Within r²SCAN50, InAlAsSb in R3m is found to have a calculated width of the largest electronic gap close to EF of 2.318 eV and a calculated E_gap (HOMO-LUMO) of 2.318 eV.
ordered InAs0.2Sb0.8 in Cm was studied in HSE06, where its calculated minimum direct band gap equals 0.208 eV.
Within optB86b-vdW, WC-type TaN is found to have a mean density of states in a window of roughly ±0.4 eV centred on EF of 0.057 states/eV per atom.
Within AM05, the trirutile Cr2WO6 (100) surface (thickness t = 9.1 Å) (remark: not the ground state) is found to have a largest local spin magnetic moment μ_spin of 2.721 μB.
Ti2SbTe2 in R-3m was studied in PBEsol+DMFT, where its largest screened d-shell local moment in the paramagnetic phase equals 0.195 μB, its maximum instantaneous local moment of a d shell equals 1.610 μB and its mass enhancement m*/m equals 1.231.
Within rVV10, Pt3NiO8 in R-3m is found to have a c33 of 58.48 GPa, a c44 of 11.38 GPa and a ν_VRH of 0.280.
Within PBEsol, cesium osmium oxide (Cs2OsO4) in I-42m is found to have a cell volume per atom of 28 Å^3/atom.
Within mBEEF, a neutral In-on-Ga antisite in La3In3Ga in P-1 (28-atom cell) is found to have a mean density of states in a window of roughly ±0.4 eV centred on EF of 0.810 states/eV per atom.